First-principles data

When Eu2O2Se in P-3m1 (uniaxial strain ∥ [11-20]: -3%) is calculated with r2SCAN, the mean density of states in a window of roughly ±0.2 eV centred on E_F is 0.870 states/eV per atom, the spin polarization ratio near the Fermi energy is 92.06 %, the maximum local spin moment is 6.142 Bohr magnetons, the E_strain is 5.981 meV per atom and the axial stress under uniaxial loading (tensile positive) is -3.388 GPa.
We ran r2SCAN+D3(BJ)-ATM on HfSe2I2 in C2/m and found that its formation energy per atom is -1.11 eV per atom.
When Sr2LiSi in Amm2 (on the lattice of Sr2CuSi) is calculated with r2SCAN, the mean density of states in a window of roughly ±0.2 eV centred on E_F is 0.681 states/eV per atom, the average Fermi velocity is 2.693 10⁵ m/s, the direction-averaged Drude plasma frequency is 2.450 eV and the ρ × λ (directional average) is 25.24 10⁻¹⁶ Ω m².
When LuSi2NbO8 in I-4m2 is calculated with PBEsol, the ε(0) is 13.9.
When Ca2Co2AgAuGe4 in C222 is calculated with r2SCAN (remark: not the ground state; doubtful), the formation energy per atom is -0.33 eV per atom.
When SrMgCu2Hg2 in P-3m1 is calculated with HSE06, the bulk modulus K is 50 GPa.
We ran HSE06 on IrPt4 in I4/m (+2% uniaxial strain along [110], other dimensions held) and found that its mean density of states in a window of roughly ±0.2 eV centred on E_F is 1.005 states/eV per atom, its E_strain is 6.293 meV per atom and its axial stress under uniaxial loading (tensile positive) is 6.345 GPa.
We ran PBEsol on LaCoSi in P4/nmm and found that its magnetic moment per atom is 0.10 μB/atom.
We ran r2SCAN on CaPdAlSi2 in I-4m2 (biaxial ε_∥ = +3.6%, (100) plane) and found that its lowest Γ-point phonon frequency excluding acoustic modes (imaginary reported as negative) is 63.95 cm-1.
When Mg4NbS4O in Cm is calculated with MACE-MPA-0 (machine-learned potential), the mean atomic volume is 16.3 Å^3/atom.
We ran PET-OMat-S (machine-learned potential) on Au2AgNiIn2 in C2 (+1% biaxial strain in the (010) plane) and found that its E_strain is 1.211 meV per atom and its average in-plane stress (tensile positive) is 1.014 GPa.
When Ir2PtNiAl2 in P4mm is calculated with PBEsol, the lowest Γ-point phonon frequency excluding acoustic modes (imaginary reported as negative) is 88.75 cm-1.
When chalcopyrite magnesium silicon phosphide is calculated with r2SCAN, the formation energy per atom is -0.53 eV per atom.
We ran r2SCAN on Sr4CdPbP2As2 in Pm and found that its Pb-site bond length averaged over the 3 nearest neighbours is 2.812 Å.
When Ti3Pd in Cmcm is calculated with r2SCAN, the mean density of states in a window of roughly ±0.2 eV centred on E_F is 1.137 states/eV per atom.
We ran HSE06 on Zr3Pt2RuZn3 in P-62m (remark: doubtful: it includes the strain energy of another functional's geometry) and found that its formation energy per atom is -0.76 eV per atom.